DFT results

In3 Sn1 Sr2 (space group Cm, #8)
functional: PBEsol
electron-phonon resistivity at 300 K: 62 μΩ-cm

Cu1 Ga1 Ti4 (space group I422, #97)
functional: PBEsol
remark: doubtful
electron-phonon resistivity at 300 K: 123 μΩ-cm

Sc1 Zr3 (space group P-6m2, #187)
functional: r2SCAN
electron-phonon resistivity at 300 K: 80 μΩ-cm

SrPdIn (space group C2/m)
functional: r2SCAN
electron-phonon resistivity at 300 K: 29 μΩ-cm